{"compound": "K2NaScF6", "system": "(100)-cut slab, around 12 angstroms thick, outermost fluorine swapped out for chlorine", "method": "HSE06", "CBM depth below vacuum [eV]": 2.62}
{"compound": "orthorhombic MgB2C2(001) slab", "space_group": "Pnnm, No. 58", "system": "film 6.9 angstroms in thickness", "method": "r2SCAN+D3(BJ)", "CBM depth below vacuum [eV]": 3.65}